First-principles data

r²SCAN+rVV10 with HSE06 band edges run on Fm-3m MgO(100) on I-42d CuGaS2(110) finished: barrier height for holes going from the film to the substrate = -1.48 eV, barrier height for electrons going from the substrate to the film = 3.03 eV
r²SCAN+rVV10 run on cubic Ti₃AlN(110) deposited on rhombohedral Ga₇Te₁₀(011̄2) (remark: this method failed a lab check: work of separation) finished: work of separation W_sep = 3.02 J m⁻²
r²SCAN+rVV10 with HSE06 band edges run on orthorhombic copper monotelluride (001)/rhombohedral boron suboxide (101̄1) interface (remark: this method failed a lab check: a barrier's change between two metals on one substrate) finished: n-SBH = 1.65 eV, p-SBH = 1.15 eV
r²SCAN+rVV10 run on orthorhombic strontium stannate (001) deposited on tetragonal copper aluminum disulfide (101) finished: work of separation W_sep = 1.68 J m⁻², shortest nearest-neighbour distance across the interface = 1.77 Å, potential step due to the interface dipole = -1.77 eV
r²SCAN+rVV10 run on tetragonal indium(101) deposited on hexagonal silicon nitride (101̄0) finished: shortest nearest-neighbour distance across the interface = 2.32 Å, potential step due to the interface dipole = -1.36 eV
r²SCAN+rVV10 run on hexagonal sodium peroxide (0001) deposited on cubic hafnium oxide (111) finished: work of separation W_sep = 0.937 J m⁻², shortest nearest-neighbour distance across the interface = 1.96 Å, potential step due to the interface dipole = -2.82 eV
r²SCAN+rVV10 run on tetragonal dimolybdenum nitride (001) deposited on monoclinic titanium monoxide (201̄) finished: work of separation W_sep = 3.64 J m⁻², shortest nearest-neighbour distance across the interface = 2.07 Å, junction contact potential = 0.967 eV
r²SCAN+rVV10 with HSE06 band edges run on P212121 Ag2SiO3(001) on Fm-3m CaTe(100) finished: barrier height for holes going from the film to the substrate = -1.31 eV, barrier height for electrons going from the substrate to the film = -1.32 eV
r²SCAN+rVV10 run on cubic silicon(111) deposited on orthorhombic aluminum tantalate (010) finished: shortest nearest-neighbour distance across the interface = 1.74 Å
r²SCAN+rVV10 with HSE06 band edges run on hafnium oxide (010) (Pbca)/triclinic HZO(001) [baddeleyite (001)] finished: barrier height for holes going from the film to the substrate = -0.497 eV, barrier height for electrons going from the substrate to the film = 0.144 eV
r2SCAN meta-GGA run on Ag₄Cd₃Sn [Pmma, orthorhombic] finished: formation enthalpy = -0.01 eV atom⁻¹
r²SCAN+rVV10 run on tungsten(110) on orthorhombic perovskite-structured calcium titanate (001) finished: interfacial distance = 1.43 Å